Simulation summary

Formula	Case	Method	Remark	Energy relative to the average of the two neighboring charge states (positive if this form is never stable) [eV]
low-density a-InGaZnO4 model with ρ = 5.24 g·cm⁻³	O vacancy (charge +1; the missing O was bonded to 1 In, 1 Ga and 1 Zn; nearest metals Ga at 1.5 Å, Zn at 2.0 Å, In at 2.4 Å, Zn at 3.0 Å and In at 3.6 Å)	HSE06 hybrid DFT	not checked against measurements; a learned potential made the glass	0.35